Simulation summary

amorphous SiO2 with 4.1 OH per nm², trimethylaluminium adsorbed on a full inhibitor layer of (dimethylamino)trimethylsilane (bound by SiMe3(NMe2) + H* → SiC3H9* + C2H7N; 2.8 per nm²), less one molecule per cell,, 1.45 nm² cell, gas at 10 Pa by transition-state theory on HSE06-D3(BJ)//r2SCAN+rVV10 (remark: not checked against measurements; one patch of a glass that a learned potential made; the slab has a lower form; with estimated vibrations) → log10 of the equilibrium site occupancy (fraction of sites) by the intact molecule at 250 °C, neglecting reactions -6.1
amorphous HfO$_{2}$ film surface with an areal OH density of 6.7/nm², tetrakis(tert-butoxo)hafnium adsorbed on a full inhibitor layer of acetic acid (bound by AcOH + OH* → C2H3O2* + H2O; 6.7 per nm²), less one molecule per cell,, 1.19 nm² cell, gas at 10 Pa by transition-state theory on ωB97M-V//r2SCAN+rVV10 (remark: not checked against measurements; crowded by its periodic images; one patch of a glass that a learned potential made; with estimated vibrations) → log10 of the equilibrium site occupancy (fraction of sites) by the intact molecule at 250 °C, neglecting reactions -5.8
a-Si$_{3}$N$_{4}$ surface terminated by NH$_{2}$ (4.3 nm⁻²) and NH (4.3 nm⁻²), with Mo(cht)(CO)$_{2}$ chemisorbed through loss of CO from Mo(cht)(CO)$_{3}$, H2 adsorbed, 1.16 nm² cell, gas at 10 Pa by transition-state theory on rev-vdW-DF2//r2SCAN+rVV10 (remark: not checked against measurements; one patch of a glass that a learned potential made; the slab has a lower form) → log10 of the equilibrium site occupancy (fraction of sites) by the intact molecule at 250 °C, neglecting reactions -8.0
pristine TiN(100), dicarbonyl(methylcyclopentadienyl)(nitrosyl)molybdenum adsorbed on a full inhibitor layer of acetylacetone (enol) (bound by Hacac → C5H7O2* + ½ H2; 3.4 per nm²), 1.78 nm² cell, gas at 10 Pa by transition-state theory on optB88-vdW//r2SCAN+rVV10 (remark: not checked against measurements; its electronic state is in doubt; with estimated vibrations) → log10 of the equilibrium site occupancy (fraction of sites) by the intact molecule at 250 °C, neglecting reactions -8.3